At the r²SCAN level, the Ca-Au-Ga compound Ca2AuGa3 (Cm) (-1.6% uniaxial deformation along [001]) shows a D(E) averaged from about 0.2 eV below to about 0.2 eV above EF of 0.359 states/eV per atom, an energy difference ΔE with respect to the unstrained lattice of 1.278 meV atom⁻¹ and a uniaxial stress σ (positive in tension) of -1.393 GPa.
At the HSE level, MgPtO3 (R3c) shows a V/N of 10.4 Å³/atom.
At the GGA-PBEsol level, the zirconium niobium molybdenum nitride ZrNbMoN3 (P-3m1) shows a V/N of 10.6 Å³/atom.
According to r²SCAN, MgCaZn3Se5 (Imm2) has a computed Eg (direct) of 2.127 eV.
At the HSE level, MnHgSeTe (P3m1) (remark: not the ground state) shows a total magnetic moment per atom of 1.25 Bohr magnetons per atom.
At the r²SCAN level, the copper selenide Cu3Se2 (R32) (keeping the Pd3Se2 lattice) shows a computed Eg of 0.00 eV.
At the DD-r²SCANH level, BSe (R-3m) shows a computed Eg (direct) of 4.111 eV.
At the GGA-PBEsol level, the magnesium copper tin antimonide Mg4Cu4Sn3Sb (P-43m) shows a computed Eg of 0.00 eV.
At the r²SCAN+D3(BJ) level, SbTe2 (C2/m) shows a V/N of 34.1 Å³/atom.
According to LAK, PbHgAg2S2TeSe (P1) has a D(E) averaged from about 0.2 eV below to about 0.2 eV above EF of 0.128 states/eV per atom.
According to PET-OMat-S+D3(BJ) (machine-learned potential), Sn2ZrS4Se2 (P3m1) has a lowest q = 0 optical phonon frequency ν_opt (minus sign if imaginary) of 24.47 cm⁻¹.
At the BLYP level, Hf2CSb (P63/mmc) shows an E_f of -0.72 eV/atom.